Calculated properties

We ran LAK on r2SCAN geometries on a Zn atom (bonded to 4 O; 3.24 Å from the defect) at interstitial H (charge +1; as a hydroxyl; nearest metals Zn at 2.4 Å, Zn at 2.6 Å, Zn at 3.1 Å, Ga at 3.1 Å and Zn at 3.1 Å) in amorphous oxide of Ga and Zn in the atomic ratio 1:5 (remark: such values missed their lab check; a learned potential made the glass) and found that its quadrupole coupling C_Q of ⁶⁷Zn is 9.2 MHz. When a Zn atom (neighbours O at 1.99, 2.00 and 2.01 Å; H at 1.61 Å; nearest metal Zn at 3.05 Å; 1.61 Å from the defect) at interstitial H (charge -1; as H on metal; nearest metals Zn at 1.6 Å, Zn at 1.8 Å, Zn at 2.5 Å, In at 2.9 Å and Zn at 3.3 Å) in amorphous oxide of In and Zn in the atomic ratio 1:2 is calculated with r²SCAN (remark: such values missed their lab check; a learned potential made the glass; usually not the lowest form at this charge; the sign means little, as η is near 1), the quadrupole coupling C_Q of ⁶⁷Zn is 10.0 MHz and the field-gradient asymmetry η is 0.91.